First-principles data

BaZnO2 (space group P3121)
functional: full matrix elements in PBEsol, on HSE06's bands
mobility of electrons from a full-matrix-element calculation: 64 cm²/Vs
mobility of holes computed using the full matrix elements: 2 cm²/Vs

neodymium indium oxide perovskite
functional: full matrix elements in PBEsol, on HSE06's bands
mobility of electrons from a full-matrix-element calculation: 90 cm²/Vs

monoclinic Cu2SiS3
functional: full matrix elements in PBEsol, on HSE06's bands
mobility of electrons from a full-matrix-element calculation: 560 cm²/Vs

CuGa3P2Se2 (space group Fmm2), carriers: electrons
functional: full matrix elements in PBEsol, on HSE06's bands
mobility of electrons from a full-matrix-element calculation: 970 cm²/Vs

chalcopyrite silver aluminum ditelluride, carriers: electrons
functional: full matrix elements in PBEsol, on HSE06's bands
mobility of electrons from a full-matrix-element calculation: 1200 cm²/Vs

cubic RhSbS (space group P213, cubic)
functional: full matrix elements in PBEsol, on HSE06's bands
mobility of electrons from a full-matrix-element calculation: 17 cm²/Vs

trigonal K3DySb2O6 (space group P-3m1, trigonal)
functional: full matrix elements in PBEsol, on HSE06's bands
mobility of electrons from a full-matrix-element calculation: 20 cm²/Vs

chalcopyrite LiInSe2 (space group I-42d)
functional: full matrix elements in PBEsol, on HSE06's bands
mobility of electrons from a full-matrix-element calculation: 230 cm²/Vs

zinc-blende cadmium monosulfide
functional: full matrix elements in PBEsol, on HSE06's bands
mobility of electrons from a full-matrix-element calculation: 470 cm²/Vs

tetragonal LaCdSbO (space group P4/nmm, tetragonal)
functional: full matrix elements in PBEsol, on HSE06's bands
mobility of electrons from a full-matrix-element calculation: 28 cm²/Vs

2H delafossite silver aluminium oxide
functional: full matrix elements in PBEsol, on HSE06's bands
mobility of electrons from a full-matrix-element calculation: 120 cm²/Vs

orthorhombic cesium strontium bromide (CsSrBr3) (space group Pnma, orthorhombic), carriers: electrons
functional: full matrix elements in PBEsol, on HSE06's bands
mobility of electrons from a full-matrix-element calculation: 25 cm²/Vs

tetragonal lithium aluminum ditelluride (LiAlTe2) (space group I-42d, tetragonal)
functional: full matrix elements in PBEsol, on HSE06's bands
mobility of electrons from a full-matrix-element calculation: 160 cm²/Vs

tetragonal Ga2SiTe (space group I-42d, tetragonal)
functional: full matrix elements in PBEsol, on HSE06's bands
mobility of electrons from a full-matrix-element calculation: 280 cm²/Vs